PW6B95-D3(BJ)//ωB97X-D3(BJ) run on the gas-phase insertion CuI + SiF2 → Cu(SiF2I) (remark: the same calculation in ωB97M-V missed its lab check on activation energies; part of the path wasn't followed, so the barrier may be higher) finished: ΔH‡(298 K) from separated reactants on the singlet surface = -90.8 kJ mol⁻¹
CCSD(T)//ωB97X-D3(BJ) run on the gas-phase protolysis W(NH2)2Cl4 + NH3 → W(NH2)3Cl3 + HCl (remark: the same calculation in ωB97M-V missed its lab check on activation energies; its basis overbinds saddles with such heavy atoms, so the barrier is probably too low) finished: singlet TS enthalpy at 298 K with respect to the isolated reactants (step 1 of 2) = 26.8 kJ mol⁻¹